Simulation summary

| Compound | Space group | Functional | Mean Bader charge on strontium atoms [e] | Mean Bader charge on platinum atoms [e] | Mean Bader charge on germanium atoms [e] |
|---|---|---|---|---|---|
| Sr3Pt2Ge2 | Immm, no. 71 | r²SCAN | 1.37 | -1.65 | -0.40 |